DFT results

[GGA-PBEsol] B20 GeRu (P213), +0.75% uniaxial strain along [001]: onset of strong absorption (10 per μm) = 0.314 eV, reflectance at 589 nm = 53.13 %, refractive index at 589 nm = 4.316, extinction coefficient at 589 nm = 2.929, refractive index at 193 nm = 2.358, extinction coefficient at 193 nm = 2.913
[r²SCAN+SOC] CrOsRu4Ta6 (Immm): density of states within about 0.4 eV of the Fermi level = 0.817 states/eV per atom
[GGA-PBEsol] Fe7Co (Pmmm), on the lattice of Fe7Pt: mean distance to the nearest neighbour = 2.470 Å, mean distance from the Co site to its 14 nearest neighbours = 2.645 Å
[r²SCAN+D3(BJ)] Mo2STe7V2 (P3m1), +1% uniaxial strain along [0001], other dimensions held: density of states within about 0.4 eV of the Fermi level = 0.320 states/eV per atom, spin polarisation near the Fermi level = 19.99 %, largest spin moment on one atom = 1.197 μB
[PET-OMat-S (machine-learned potential)] Al3As4Ga4N3 (Imm2), +1% biaxial strain in the (010) plane: energy relative to the unstrained cell = 1.897 meV/atom, mean in-plane stress, positive in tension = 1.719 GPa
[rev-vdW-DF2] Cu4SSb4Se3Te4 (Pm), -3% biaxial strain in the (001) plane, other dimensions held: hole mass (harmonic mean over directions) = 0.492 m_e, energy relative to the unstrained cell = 17.81 meV/atom, mean in-plane stress, positive in tension = -3.891 GPa
[BEEF-vdW] Co6NbTi5 (Immm): energy of formation = -0.32 eV/atom
[PBEsol+D3(BJ)] C4H5N3O2 (P1): mean electron mass = 2.63 m_e
[PET-OMat-S (machine-learned potential)] Mg4NSc2 (I4/mmm): bulk modulus = 54 GPa
[HSE] NiO6SSr (P312), +0.5% biaxial strain in the (0001) plane: volume = 11.4 Å³/atom
[HSE] thallium pentasulfide (C2/m), on the lattice of Tl2Se5: calculated smallest direct gap = 1.532 eV
[GGA-PBEsol] MnSi2Zr2 (C2/m) (remark: without LO-TO splitting): top optical phonon = 457 cm-1
[BEEF-vdW] BiLaSbY (R3m), -2% uniaxial strain along [11-20]: calculated band gap = 0.00 eV
[PET-OMat-S (machine-learned potential)] WCu4 (R-3m): energy of formation = 0.20 eV/atom
[GGA-PBEsol] AuInNi2 (F-43m): energy of formation = 0.01 eV/atom
[LDA (VWN)] HoMn2 (Fd-3m) (remark: doubtful): largest spin moment on one atom = 3.745 μB